BaAg$_{2}$ZnGa [Imm2, No. 44]
functional: r2SCAN meta-GGA
width of hyperbolic range: 0.00 eV
mean interband ε2 from 800 to 2500 nm: 40

SrAuZn$_{3}$ [I4mm, No. 107]
functional: r2SCAN meta-GGA
width of hyperbolic range: 0.00 eV
mean interband ε2 from 800 to 2500 nm: 37